First-principles data

zinc-blende aluminum phosphide, H on the P site, uncharged defect, hydrogen relaxed away from the ideal site, effectively an interstitial with an adjacent vacancy by r²SCAN + T-matrix and Boltzmann transport (remark: this method missed its lab check) => lattice thermal conductivity at 300 K (1e17 defects/cm³) 105 W/(m K), lattice thermal conductivity at 300 K (1e18 defects/cm³) 102 W/(m K), lattice thermal conductivity at 300 K (1e19 defects/cm³) 82.5 W/(m K), lattice thermal conductivity at 300 K (1e20 defects/cm³) 38.5 W/(m K), lattice thermal conductivity at 300 K (1e21 defects/cm³) 12.4 W/(m K)
beta-Ga2O3 (space group C2/m), Pt on Ga's site, octahedral Ga site, charge +1, no free-carrier scattering, 1e20 defects/cm³, averaged over directions by r²SCAN + T-matrix and Boltzmann transport (remark: this method missed its lab check on dopants that give free carriers; the defect's scattering is probably a little low) => lattice thermal conductivity at 300 K (free paths limited by boundaries to 20 nm) 5.70 W/(m K), lattice thermal conductivity at 300 K (free paths limited by boundaries to 100 nm) 9.12 W/(m K), lattice thermal conductivity at 300 K (free paths limited by boundaries to 1000 nm) 13.6 W/(m K)
wurtzite GaN (space group P63mc), Ir on Ga's site, charge +2, no free-carrier scattering, averaged over directions by r²SCAN + T-matrix and Boltzmann transport (remark: this method missed its lab check on dopants that give free carriers; the defect's scattering is probably a little low) => lattice thermal conductivity at 300 K (1e17 defects/cm³) 239 W/(m K), lattice thermal conductivity at 300 K (1e18 defects/cm³) 229 W/(m K), lattice thermal conductivity at 300 K (1e19 defects/cm³) 179 W/(m K), lattice thermal conductivity at 300 K (1e20 defects/cm³) 84.9 W/(m K), lattice thermal conductivity at 300 K (1e21 defects/cm³) 28.3 W/(m K)
alpha-alumina (space group R-3c), Er on the Al site, defect charge q = 0, orientation-averaged by PBEsol (partly with r²SCAN force constants) + T-matrix and Boltzmann transport (remark: the same calculation in r2SCAN missed its lab check; may not be converged in the phonon mesh) => lattice thermal conductivity at 300 K (1e17 defects/cm³) 36.4 W/(m K), lattice thermal conductivity at 300 K (1e18 defects/cm³) 36.0 W/(m K), lattice thermal conductivity at 300 K (1e19 defects/cm³) 33.5 W/(m K), lattice thermal conductivity at 300 K (1e20 defects/cm³) 24.6 W/(m K), lattice thermal conductivity at 300 K (1e21 defects/cm³) 10.3 W/(m K)
zinc-blende GaAs (space group F-43m), Ba on Ga's site, charge -1, Ba relaxed off the site, no free-carrier scattering by PBEsol (partly with r²SCAN force constants) + T-matrix and Boltzmann transport (remark: the same calculation in r2SCAN missed its lab check on dopants that give free carriers; the defect's scattering is probably a little low; from a small supercell, whose images affect the defect strongly; rough, as an atom is too loosely held to be harmonic) => lattice thermal conductivity at 300 K (1e17 defects/cm³) 35.7 W/(m K), lattice thermal conductivity at 300 K (1e18 defects/cm³) 34.2 W/(m K), lattice thermal conductivity at 300 K (1e19 defects/cm³) 26.1 W/(m K), lattice thermal conductivity at 300 K (1e20 defects/cm³) 11.5 W/(m K), lattice thermal conductivity at 300 K (1e21 defects/cm³) 2.98 W/(m K)
4H-SiC (space group P63mc), Te on C's site, 4H polytype, quasi-cubic (k) C site, charge +2, no free-carrier scattering, 1e20 defects/cm³, averaged over directions by PBEsol (partly with r²SCAN force constants) + T-matrix and Boltzmann transport (remark: the same calculation in r2SCAN missed its lab check on dopants that give free carriers; the defect's scattering is probably a little low; from a small supercell, whose images affect the defect strongly) => lattice thermal conductivity at 300 K (with only the defect's force-constant change) 250 W/(m K)
β-Si3N4 (space group P63/m), interstitial O, neutral, 1e20 defects/cm³, averaged over directions by HSE06 (partly with r²SCAN force constants) + T-matrix and Boltzmann transport (remark: the same calculation in r2SCAN missed its lab check; this method makes the pure crystal's conductivity far too high) => lattice thermal conductivity at 300 K (with only the defect's force-constant change, as if it had no mass) 160 W/(m K)
ZnInGaO4 (indium gallium zinc oxide) (space group R3m), Ca on the Zn site, ordered model, charge q = 0, n_def = 1×10²⁰ cm⁻³ by HSE06 (partly with r²SCAN force constants) + T-matrix and Boltzmann transport (remark: the same calculation in r2SCAN missed its lab check; the real, disordered material conducts heat much less well) => lattice thermal conductivity at 300 K (perpendicular to c) 25.5 W/(m K), lattice thermal conductivity at 300 K (along c) 18.3 W/(m K)
cubic boron arsenide, P interstitial defect, defect charge -1, concentration 1e20 cm⁻³, carrier-phonon scattering not included by PBEsol (partly with r²SCAN force constants) + T-matrix and Boltzmann transport (remark: the same calculation in r2SCAN missed its lab check on dopants that give free carriers; from a small supercell, whose images affect the defect strongly) => lattice thermal conductivity at 300 K (with only the defect's force-constant change, as if it had no mass) 127 W/(m K)
periclase (magnesium oxide), C on the O site, defect charge -2, concentration 1e20 cm⁻³, carrier-phonon scattering not included by PBEsol (partly with r²SCAN force constants) + T-matrix and Boltzmann transport (remark: the same calculation in r2SCAN missed its lab check on dopants that give free carriers) => lattice thermal conductivity at 300 K (with only the defect's mass change) 54.0 W/(m K)
α-beryllium oxide, As on the O site, q = -1, defect density 1×10²⁰ cm⁻³, without phonon-carrier scattering, orientational average by PBEsol (partly with r²SCAN force constants) + T-matrix and Boltzmann transport (remark: the same calculation in r2SCAN missed its lab check on dopants that give free carriers; the change in the bonds probably reaches beyond the atoms calculated) => lattice thermal conductivity at 300 K (with only the defect's mass change) 188 W/(m K)
zinc-blende indium arsenide, F on the As site, charge state 0, off-center F resembling a vacancy-interstitial pair, defect density 1e20 cm⁻³ by HSE06 (partly with r²SCAN force constants) + T-matrix and Boltzmann transport (remark: the same calculation in r2SCAN missed its lab check; rough, as a distortion around the defect is nearly unstable) => lattice thermal conductivity at 300 K (with only the defect's mass change) 24.7 W/(m K), lattice thermal conductivity at 300 K (with only the defect's force-constant change) 9.58 W/(m K)
bixbyite In2O3 (space group Ia-3), B on In's site, C2-symmetric In site, neutral, B relaxed off the site, like an interstitial beside a vacancy by HSE06 (partly with r²SCAN force constants) + T-matrix and Boltzmann transport (remark: the same calculation in r2SCAN missed its lab check; rough, as it's largely extrapolated to long waves) => lattice thermal conductivity at 300 K (1e21 defects/cm³) 4.35 W/(m K)
wurtzite aluminum nitride (space group P63mc), Fe interstitial defect, defect conc. 1E20/cm3, q = +1, 3 unpaired e⁻, directional avg., excl. free-carrier scattering by r²SCAN + T-matrix and Boltzmann transport (remark: this method missed its lab check on dopants that give free carriers; the defect's scattering is probably a little low; leaves out scattering by the defect's spin or reorientation) => lattice thermal conductivity at 300 K (free paths limited by boundaries to 20 nm) 26.6 W/(m K), lattice thermal conductivity at 300 K (free paths limited by boundaries to 100 nm) 52.7 W/(m K), lattice thermal conductivity at 300 K (free paths limited by boundaries to 1000 nm) 88.6 W/(m K)
BN (space group F-43m), interstitial O, charge -2, no free-carrier scattering by HSE06 (partly with r²SCAN force constants) + T-matrix and Boltzmann transport (remark: the same calculation in r2SCAN missed its lab check on dopants that give free carriers; the defect's scattering is probably a little low) => lattice thermal conductivity at 300 K (1e17 defects/cm³) 901 W/(m K), lattice thermal conductivity at 300 K (1e18 defects/cm³) 870 W/(m K), lattice thermal conductivity at 300 K (1e19 defects/cm³) 684 W/(m K), lattice thermal conductivity at 300 K (1e20 defects/cm³) 328 W/(m K), lattice thermal conductivity at 300 K (1e21 defects/cm³) 127 W/(m K)
B4 zinc oxide, La on the Zn site, q = +1, defect density 1×10²⁰ cm⁻³, without phonon-carrier scattering, orientational average by PBEsol (partly with r²SCAN force constants) + T-matrix and Boltzmann transport (remark: the same calculation in r2SCAN missed its lab check on dopants that give free carriers; the defect's scattering is probably a little low) => lattice thermal conductivity at 300 K (with only the defect's force-constant change) 28.9 W/(m K)
zinc-blende Ge0.5Si0.5 (space group F-43m), Au on the Ge site, ordered model, q = -1, n_def = 1×10²⁰ cm⁻³, without phonon-carrier scattering by HSE06 (partly with r²SCAN force constants) + T-matrix and Boltzmann transport (remark: the same calculation in r2SCAN missed its lab check on dopants that give free carriers; rough, as its electronic state depends on the k-points; the real, disordered material conducts heat much less well; the force constants are rough) => lattice thermal conductivity at 300 K (free paths limited by boundaries to 20 nm) 6.94 W/(m K), lattice thermal conductivity at 300 K (free paths limited by boundaries to 100 nm) 12.2 W/(m K), lattice thermal conductivity at 300 K (free paths limited by boundaries to 1000 nm) 17.0 W/(m K)
zinc-blende boron phosphide, As on the P site, neutral, defect concentration 1 × 10²⁰ cm⁻³ by HSE06 (partly with r²SCAN force constants) + T-matrix and Boltzmann transport (remark: the same calculation in r2SCAN missed its lab check) => lattice thermal conductivity at 300 K (free paths limited by boundaries to 20 nm) 28.8 W/(m K), lattice thermal conductivity at 300 K (free paths limited by boundaries to 100 nm) 66.6 W/(m K), lattice thermal conductivity at 300 K (free paths limited by boundaries to 1000 nm) 121 W/(m K)
zinc-blende InP (space group F-43m), F on P's site, neutral, F relaxed off the site, like an interstitial beside a vacancy, 1e20 defects/cm³ by r²SCAN + T-matrix and Boltzmann transport (remark: this method missed its lab check; rough, as an atom is too loosely held to be harmonic) => lattice thermal conductivity at 300 K (with only the defect's mass change) 62.6 W/(m K), lattice thermal conductivity at 300 K (with only the defect's force-constant change) 14.6 W/(m K)
diamond cubic Si (space group Fd-3m), Au on Si's site, charge -1, no free-carrier scattering, 1e20 defects/cm³ by r²SCAN + T-matrix and Boltzmann transport (remark: this method missed its lab check on dopants that give free carriers; rough, as its electronic state depends on the k-points; sensitive to a small gap between the defect's levels) => lattice thermal conductivity at 300 K (with only the defect's mass change) 58.8 W/(m K), lattice thermal conductivity at 300 K (with only the defect's force-constant change) 64.6 W/(m K)
C (carbon) (space group Fd-3m), B interstitial defect, defect charge +1, concentration 1e20 cm⁻³, carrier-phonon scattering not included by HSE06 (partly with r²SCAN force constants) + T-matrix and Boltzmann transport (remark: the same calculation in r2SCAN missed its lab check on dopants that give free carriers; from a small supercell, whose images affect the defect strongly) => lattice thermal conductivity at 300 K (with only the defect's force-constant change, as if it had no mass) 617 W/(m K)
zinc-blende aluminum arsenide (space group F-43m), H on the As site, charge state 0, off-center H resembling a vacancy-interstitial pair, defect density 1e20 cm⁻³ by PBEsol (partly with r²SCAN force constants) + T-matrix and Boltzmann transport (remark: the same calculation in r2SCAN missed its lab check) => lattice thermal conductivity at 300 K (free paths limited by boundaries to 20 nm) 5.33 W/(m K), lattice thermal conductivity at 300 K (free paths limited by boundaries to 100 nm) 9.20 W/(m K), lattice thermal conductivity at 300 K (free paths limited by boundaries to 1000 nm) 14.3 W/(m K)
m-hafnium oxide, Al on the Hf site, charge state +1, free-carrier scattering neglected, defect concentration 1×10²⁰ cm⁻³, lattice parameters a < b < c by r²SCAN + T-matrix and Boltzmann transport (remark: this method missed its lab check on dopants that give free carriers; the defect's scattering is probably a little low; the host's anharmonic force constants fit less well than usual) => lattice thermal conductivity at 300 K (along a) 9.29 W/(m K), lattice thermal conductivity at 300 K (along b) 10.1 W/(m K), lattice thermal conductivity at 300 K (perpendicular to a and b) 8.23 W/(m K)
cassiterite (tin dioxide), In on the Sn site, defect charge -1, concentration 1e20 cm⁻³, carrier-phonon scattering not included by HSE06 (partly with r²SCAN force constants) + T-matrix and Boltzmann transport (remark: the same calculation in r2SCAN missed its lab check on dopants that give free carriers; the defect's scattering is probably a little low) => lattice thermal conductivity at 300 K (perpendicular to c) 38.6 W/(m K), lattice thermal conductivity at 300 K (along c) 57.4 W/(m K)